First-principles data

Crystal  Space group  Case  Functional  Result  experimental value
chalcopyrite CuInSe2  I-42d  -  DFT-HSE06  calculated lowest direct band-gap energy E_dir 0.850 eV  band gap = 1.04 eV (chalcopyrite)
SnGeSe₃  P2₁/c  -  evGW0@PBEsol  calculated band gap 1.62 eV  -
wurtzite magnesium telluride  -  applied [11-20]–[0001] shear of +3%  DFT-r2SCAN  calculated band gap 3.09 eV  unstrained MgTe (β, wurtzite, P63mc): band gap = 3.49 eV (direct)
HgZnSe₂  Pmc2₁  -  DFT-PBEsol  softest optical mode frequency at q = 0 (negative if unstable) 22.82 1/cm  -